Computed values

TiN(111), with a full layer of NH in the places of the next N, reaction N-H* + Hf(NEtMe)4 → N-Hf(NEtMe)3* + HNEtMe (first ligand exchange), 0.93 nm² cell; r2SCAN+rVV10 (remark: crowded by its periodic images); Bader charge of reacting H (TS) 0.50 e; Bader charge of reacting Hf (TS) 2.40 e